At the HSE06 level, AgVO3 (Cmcm) shows a calculated least direct gap of 3.27 eV and a calculated band gap with spin-orbit coupling of 3.16 eV.